Computed values

Calculations on Nb₃Ti₂CN₄ (Immm) with PBEsol yield a lattice parameter a of 3.048 Å, a cell parameter along the b axis of 4.321 Å, a lattice parameter c of 15.40 Å, a crystal density of 7.245 g cm⁻³, a mean nearest-neighbour (NN) spacing of 2.147 Å and a smallest interatomic separation of 2.124 Å.

Calculations on Al3GaN4 (P63mc) with PBEsol yield a crystal density of 4.014 g cm⁻³, a mean nearest-neighbour (NN) spacing of 1.898 Å, a lattice parameter a of 6.256 Å, a lattice parameter c of 5.045 Å, an average bond length from Ga to its 4 closest atoms of 1.949 Å and an average bond length from Al to its 4 closest atoms of 1.894 Å.